Computed values

PBE+U gives MgCr$_{2}$Si$_{2}$O$_{8}$ (space group P$\bar{3}$c1) a largest local magnetic moment (spin contribution) of 2.890 μB.

DFT (LDA) gives Hf3NbN4 (space group Pm-3m) (remark: doubtful: it includes the strain energy of another functional's geometry) an E$_{f}$ of -2.20 eV/atom.

PBE+D3(BJ) gives As$_{2}$Sb$_{2}$SeTe$_{5}$ (space group Pm) (-1% biaxial strain parallel to (001)) an average volume per atom of 28.2 Å3/atom.

SevenNet-l3i5+D3(BJ) (machine-learned potential) predicts that Mg$_{2}$GeSnO$_{6}$ (space group Cc) has an isotropic shear modulus μ (Hill approximation) of 36.74 GPa, a Hill-averaged Young's modulus of 96.85 GPa, a ν$_{VRH}$ of 0.318, a v$_{L}$ (polycrystal) of 5.642 km s⁻¹, an aggregate shear-wave velocity V$_{S}$ of 2.913 km s⁻¹ and a Debye temperature Θ$_{D}$ from the average sound velocity of 414.2 K.

PBE+U predicts that FeTaO4 (space group I41md) has an average volume per atom of 11.4 Å3/atom.

PET-OMat-S (machine-learned potential) gives CrTiCN (space group Pmmm) (+2.4% biaxial strain in (001), no Poisson relaxation) a strain energy per atom of 18.90 meV/atom and an average in-plane stress (σ$_{xx}$ + σ$_{yy}$)/2 (tensile > 0) of 12.94 GPa.

DFT (LDA) gives ZnSe$_{2}$ (space group P6$_{3}$/mmc) an E$_{f}$ of -0.06 eV/atom.

DFT-PBEsol gives rock-salt VC (space group Fm-3m) a C44 of 204.7 GPa, a ν$_{VRH}$ of 0.212, a v$_{L}$ (polycrystal) of 10.35 km s⁻¹, an aggregate shear-wave velocity V$_{S}$ of 6.254 km s⁻¹ and a Debye temperature Θ$_{D}$ from the average sound velocity of 1000 K. Experimentally, VC (Fm-3m) has a Poisson's ratio of 0.22 (298 K).

Stillinger-Weber (force field) predicts that CdZn$_{5}$S$_{4}$Se$_{2}$ (space group P3m1) has a B$_{0}$ of 81 GPa.

DFT-PBE gives Li$_{2}$TaNbO$_{6}$ (space group R$\bar{3}$) (uniaxial strain ε = +0.75% along [0001]) an average strain perpendicular to the loading direction of -0.230 %.

DFT-PBE gives LaLuO$_{3}$ (space group P3m1) (uniaxial strain ∥ [0001]: +1.6%, transverse dimensions constant) a calculated direct gap E$_{g}$,dir of 4.378 eV. Experimentally, unstrained LaLuO3 (perovskite, Pnma) has an optical gap of 5.6 eV.

PET-MAD-S 1.6+D3(BJ) (machine-learned potential) predicts that an atomically thin sheet of SnSSe (strained -1.2% along both in-plane axes) has a lowest zone-centre optic mode frequency (negative when imaginary) of 134.8 cm⁻¹.

DFT-PBE gives a sheet of VSSe an a-axis length of 3.256 Å, a unit-cell edge length b of 5.663 Å, a mean nearest-neighbour distance of 2.385 Å, a vertical distance between the top and bottom atoms of 3.183 Å, a d$_{min}$(V–first shell) of 2.329 Å and a longest V–neighbour distance in the first coordination sphere of 2.526 Å.

DFT-PBEsol gives AlBNAs (space group R3m) (-1.5% biaxial strain parallel to (10$\bar{1}$0)) a relative change in the (10$\bar{1}$0) interplanar spacing of 0.621 %.

DFT-PBEsol gives AgCuGa$_{2}$Se$_{4}$ (space group I$\bar{4}$) (+1% biaxial strain parallel to (001)) an average volume per atom of 23.2 Å3/atom.

PBE+U gives K$_{3}$Na$_{3}$NiO$_{4}$ (space group P6$_{3}$mc) an average volume per atom of 16.8 Å3/atom.